Computed values

Calculations on a free-standing (100) film of 6 cation layers cut from polar orthorhombic (Pca21) HfO2 (polar axis c, with 1 × (O added as a peroxide) on each face per 25 Å² cell) with r2SCAN+rVV10 (remark: not checked against measurements) yield a mean bond length of peroxide O bound to 2 cations (at the surface) of 2.19 Å and a mean Bader charge of peroxide O bound to 2 cations (at the surface) of -0.69 e.